{"formula": "GeBi2S2Te2", "sg": "R3m", "xc": "rVV10", "m_h* (harmonic average over directions) [mₑ]": 0.510}
{"formula": "AlBiO3", "sg": "R3m", "case": "+2.4% (0001) biaxial strain", "xc": "MACE-MPA-0 (machine-learned potential)", "cell volume per atom [Å³/atom]": 12.3}